Calculated properties

compound & system & functional & remark & Q$_{Bader}$ of Zr (ground state) [e] & QTAIM charge of Zr in the presence of the core hole, including the hole's charge [e] \\
\hline
hydroxylated m-ZrO$_{2}$($\bar{1}$11) at a bridging OH coverage of 4.5 nm⁻² & surface Zr atom (bonded to 5 O, and to O of the adsorbate; 1.2 Å below the adsorbate-free surface's top heavy atom) beside intact adsorbed CF3COOH, surface coverage 0.75 nm⁻² & r2SCAN on r2SCAN+rVV10 geometries & at best metastable, as a reacted form is lower; a bond of the surface opens & 2.64 & 2.68 \\